DFT results

Task: estimate the r2SCAN result for Au$_{2}$InAlSe$_{4}$ in I$\bar{4}$ (lattice parameters set to Ag$_{2}$InAlSe$_{4}$ values).
Answer: average nearest-neighbor distance ⟨d$_{NN}$⟩ 2.502 angstrom and average Au-site bond length (4 nearest neighbors) 2.637 angstrom